First-principles data

| Crystal | System | Functional | Remark | Energy of the transition state relative to the gas-phase reactant [eV] |
|---|---|---|---|---|
| reaction Mo(PhEt)2* → Mo(cyclo[C(CHCH3)CHCHCHCHCH])(PhEt)* + H* on Mo(110) precovered with 9.1 O per nm² | 1.75 nm² cell, PhEt: ethylbenzene | rev-vdW-DF2 | this method missed its lab check on clean surfaces' barriers; any barrier to entering the layer is left out | -1.06 |